DFT results

When AlCo₂Ni (space group Fm3̄m, No. 225) (-0.8% uniaxial strain parallel to [111]) is calculated with SCAN (remark: doubtful), the volume is 10.9 Å³ per atom.